Calculated properties

| Compound | Case | Method | Remark | VBM depth below vacuum [eV] |
|---|---|---|---|---|
| Sb2Se3 | sheet | r²SCAN+D3(BJ) | - | 5.54 |
| BiSbSTe2 | sheet | revPBE | - | 5.18 |
| InS | sheet, uniaxial strain of -1.5% in the sheet plane, transverse to the shortest primitive vector | PBEsol | - | 6.43 |
| Zr3TiS8 | sheet, keeping the HfZr3S8 lattice | HSE06 | - | 6.98 |
| TiS2 | sheet | PBE | - | 5.76 |
| GeO | sheet | LDA | - | 5.67 |
| HfPt3Se8 | sheet, +0.8% biaxial strain in its plane | PBEsol | - | 5.32 |
| BiSb3Se2Te4 | sheet, in-plane strain: +1%, biaxial | HSE06@PBE | - | 5.42 |
| SnCdSSe | sheet | PBE | doubtful: it relaxed to a cell whose proportions differ from the given one's by over 8% | 4.76 |
| W2MoS4Se2 | sheet, in-plane strain: +3%, biaxial | PBEsol | doubtful | 5.77 |
| BiSbTe3 | sheet, +0.5% biaxial strain in its plane | LDA | - | 5.32 |
| Hf2S3Se | sheet | HSE06@PBE | - | 6.43 |
| BiSbSe3 | sheet, in-plane strain: +1%, biaxial | SCAN | - | 5.85 |
| Ge2NBr | sheet | HSE06 | - | 5.29 |
| GaTe | sheet | HSE06@PBE | - | 5.67 |
| ScSbSeTe2 | sheet, in-plane strain: +2%, biaxial | LDA | doubtful | 5.32 |